r2SCAN+SOC predicts that La₃Si₂C₂(100) [I4/mmm] (3.8 Å thick film) has a work function of 2.31 eV.
r2SCAN+D3(BJ)-ATM gives MgZn2-type KAg₂(101̄0) (9.9 Å thick film) a work function of 2.25 eV.
r2SCAN+SOC gives VPt₂Pd₆(100) [Fmmm] (7.7 Å thick film) a work function of 4.93 eV.
HSE06 hybrid DFT predicts that Zr₆CN₂(101̄0) [P3̄1m] (9.8 Å thick film) has a work function of 3.06 eV.
r2SCAN meta-GGA predicts that Co₃Cu₂Al₂(112̄0) [R3m] (6.5 Å thick film) has a work function of 4.36 eV.
PBEsol+SOC gives CoIn₂(101) [I4/mcm] (6.3 Å thick film) a work function of 4.42 eV.
r2SCAN meta-GGA predicts that Sc₃O(101̄0) [R3̄c] (8.1 Å thick film) has a work function of 3.06 eV.
DFT-LDA gives the (100) surface of Ca2Ag3In2 [C2/m] (10.2 Å film) a work function of 3.13 eV.
DFT (PBEsol) predicts that the (110) surface of Zr3Co2Ga4 [C2/m] (14.9 Å film) has a work function of 4.02 eV.
r2SCAN+SOC gives MgY₆Ru₅(001) [Immm] (7.2 Å thick film) a work function of 3.67 eV.
DFT (PBEsol) gives the (100) surface of NbMn4P2 [P42/mnm] (13.4 Å film) (remark: doubtful) a work function of 4.21 eV.
BEEF-vdW gives Mg₅Sb(100) [Cmmm] (4.4 Å thick film) a work function of 4.05 eV.